DFT results

With PBEsol, we obtain for orthorhombic Zn$_{2}$SnS$_{2}$Se (Imm2, orthorhombic) a cell volume per atom of 19.2 Å3/atom. With SevenNet-l3i5 (machine-learned potential), we obtain for tetragonal ScPb$_{2}$SbO$_{6}$ (P4/mmm, tetragonal) (P4/mmm ordering, 67% unlike pairs) a cell volume per atom of 13.8 Å3/atom.